Computed values

Q: What does WC give for AgLiF2 (space group P4/mmm, No. 123) (remark: doubtful: it includes the strain energy of another functional's geometry)?
A: The ΔE_mix vs. Fm-3m LiF and Fm-3m AgF is 179.5 meV per atom.